tetragonal CuZn2InSe4 (I-42m), neutral selenium-site vacancy (V_Se), 32 atoms per supercell, pure elements as reference
functional: GGA-PBE
remark: doubtful: it includes the strain energy of another functional's geometry
E_f: 2.3 eV